First-principles data

Bi3SbTe6 in Cm by HISS → calculated band-gap energy 0.72 eV
Au₂CdSnS₃Se in #8 by optB86b-vdW → calculated band-gap energy 0.19 eV